ordered Mg<sub>0.5</sub>Zn<sub>0.5</sub>Co<sub>2</sub>S<sub>4</sub> in F-43m | DFT (r2SCAN) | max. polar LO freq. 431 cm^-1
Ag<sub>2</sub>BeS<sub>4</sub>Si in I-4, n-type carriers | HSE06 + SOC | thermopower at 600 K for a doping level of 1e+18 cm⁻³ -435 μV K⁻¹ | thermopower at 600 K for a doping level of 1e+19 cm⁻³ -247 μV K⁻¹ | thermopower at 600 K for a doping level of 1e+20 cm⁻³ -116 μV K⁻¹
GeMnSe<sub>3</sub> in P2<sub>1</sub>/m, T = 300 K | r2SCAN+rVV10 (remark: metallic, and in good metals electrons carry most of the heat; the lattice part leaves out scattering by electrons, so may be too high) | lattice thermal conductivity κ<sub>L</sub> in the a direction 2.8 W/mK | κ<sub>L</sub> along b 3.9 W/mK | c-axis lattice thermal conductivity 0.70 W/mK
Bi<sub>2</sub>O<sub>2</sub>Sr<sub>5</sub> in P4/mmm | r2SCAN+rVV10 | vibrational free energy at 50 K 26 meV atom⁻¹ | vibrational free energy at 100 K 20 meV atom⁻¹ | vibrational free energy at 200 K -5 meV atom⁻¹ | vibrational free energy at 298 K -41 meV atom⁻¹ | vibrational free energy at 600 K -194 meV atom⁻¹ | vibrational free energy at 1000 K -456 meV atom⁻¹